The (11-20) facet of O8SiSn6 in P6_3mc (outermost layer 2 Sn, subsurface O, from the bulk band edges) was studied in r2SCAN meta-GGA, where its electron affinity equals 3.4 eV.
The (110) facet of KF·2H2O in Pmc2_1 (outermost layer H, subsurface 2 O, from the bulk band edges) was studied in HSE06 hybrid DFT, where its electron affinity equals 0.3 eV.
The (10-14) facet of MgO3Pd in R3c (outermost layer half a layer of O, subsurface O and Mg, from the bulk band edges) was studied in r2SCAN meta-GGA, where its electron affinity equals 6.0 eV.
The (001) surface of Rb2LiLa(BO3)2 in P21/c (ending in BO over Rb, from the bulk band edges) was studied in HSE06 hybrid DFT, where its electron affinity equals -0.3 eV.
Within HSE06 hybrid DFT, the (10-1) facet of Mg3O4Zn in Cm (outermost layer MgZnO2, subsurface Mg2O2, from the bulk band edges) is found to have an electron affinity of 2.7 eV.
The (101) facet of dipotassium fluorophosphate (K2PO3F) in Pnma (outermost layer 2 O, subsurface K, from the bulk band edges) was studied in HSE06 hybrid DFT, where its electron affinity equals 0.3 eV.
Within HSE06 hybrid DFT, the (011) facet of weberite-type CrF7Na2Ni (outermost layer 2 F (out of 3 F), subsurface F, from the bulk band edges) is found to have an electron affinity of 2.9 eV.
Within HSE06 hybrid DFT, the (10-11) surface of Ba6Ni5O15 in R32 (ending in O over BaO, from the bulk band edges) is found to have an electron affinity of 2.6 eV.
Within r2SCAN meta-GGA, the (100) facet of strontium nitride fluoride (Sr2NF) in Fd-3m (outermost layer Sr, subsurface NF, from the bulk band edges) is found to have an electron affinity of 0.9 eV.
Within r2SCAN meta-GGA, the (11-1) facet of LuO3Y in C2 (outermost layer O, subsurface LuO, O and 2 Y, from the bulk band edges) is found to have an electron affinity of 0.6 eV.
The (010) facet of AuCdCsS2 in Cmme (outermost layer half a layer of Cs, subsurface S, from the bulk band edges) was studied in r2SCAN+rVV10, where its electron affinity equals 0.2 eV.
Within HSE06 hybrid DFT, the (110) facet of c-trizirconium tetranitride in I-43d (outermost layer half a layer of Zr, subsurface ZrN, from the bulk band edges) is found to have an electron affinity of 1.7 eV.
The (10-11) facet of hexagonal gadolinium sesquioxide (outermost layer half a layer of O, subsurface Gd, from the bulk band edges) was studied in HSE06 hybrid DFT, where its electron affinity equals 1.1 eV. In experiments on Gd2O3 (Ia-3), the electron affinity is 2.5 eV.
The (110) facet of As4Ca3Ga2 in Pnnm (outermost layer As, subsurface Ga, Ca and As, from the bulk band edges) was studied in HSE06 hybrid DFT, where its electron affinity equals 3.9 eV.
Within HSE06 hybrid DFT, the (010) facet of Ir3Si5 in P2_1/c (outermost layer Si, subsurface half a layer of Ir2Si2 and 2 Ir, from the bulk band edges) is found to have an electron affinity of 3.8 eV.
Within r2SCAN+rVV10, the (130) facet of As2Rb2Sn in Ibam (outermost layer Rb, subsurface half a layer of As and As, from the bulk band edges) is found to have an electron affinity of 1.4 eV.